Q: What does GGA-PBEsol give for a neutral Sn vacancy (site 2 of 3) in Sn₃GeO₅ [P2₁, no. 4] (36-atom supercell, referenced to the pure elements)?
A: The defect formation enthalpy ΔHf is 2.27 eV.

Task: estimate the HSE result for a neutral As vacancy in MgRh₆SiAs₃ [P6̄m2, no. 187] (33-atom supercell, referenced to the pure elements) (remark: doubtful: it includes the strain energy of another functional's geometry).
Answer: defect formation enthalpy ΔHf 2.79 eV

Task: estimate the optB88-vdW result for a neutral H interstitial in Be₁₂Au [I4/mmm, no. 139] (supercell of 52 atoms, under gold-rich conditions) (remark: doubtful: it includes the strain energy of another functional's geometry).
Answer: defect formation enthalpy ΔHf 1.17 eV

Task: estimate the r²SCAN+D3(BJ)-ATM result for a neutral O interstitial in FrYO2 [P63/mmc] (32-atom cell, from the pure elements).
Answer: defect formation enthalpy ΔHf 2.19 eV